Compound	Space group	Theory	Principal EFG component Vzz at the Mg site [×10²¹ V/m²]	η of the EFG at Mg	Absolute value of the nuclear quadrupole coupling constant of magnesium [MHz]	max. NQR freq. (Mg) [MHz]	Principal EFG component Vzz at the Cd site [×10²¹ V/m²]	η of the EFG at Cd
MgCdZn₂Te₄	I4̄2m	r2SCAN+rVV10	-0.46	0.00	2.21	0.663	-1.98	0.00